Computed values

Q: What does r²SCAN give for intermetallic DyThNi4 [Pmmm]?
A: The states at Fermi level is 0.849 per eV per atom.